Simulation summary

| formula | system | functional | remark | base-10 logarithm of the per-site net rate in s⁻¹ at 150 °C, assuming no competing reactions | base-10 logarithm of the per-site net rate in s⁻¹ at 250 °C, assuming no competing reactions | base-10 logarithm of the per-site net rate in s⁻¹ at 350 °C, assuming no competing reactions | base-10 logarithm of the per-site net rate in s⁻¹ at 450 °C, assuming no competing reactions |
|---|---|---|---|---|---|---|---|
| methyl-functionalized amorphous SiO₂ representing SiOCH (Si-CH₃ density 2.8 nm⁻², OH density 1.4 nm⁻²) after the surface reaction O-H* + MoO₂Br₂ → O-MoO₂Br* + HBr | reaction MoO2Br* + H2 → MoHOBr(OH)*, 1.45 nm² cell, gas at 10 Pa | transition-state theory on rev-vdW-DF2//r2SCAN+rVV10 | not checked against measurements; one patch of a glass that a learned potential made; the product can fall back, so it assumes a further step that takes 1 s; the slab may have a lower form; with estimated vibrations | -19.4 | -17.9 | -16.9 | -16.2 |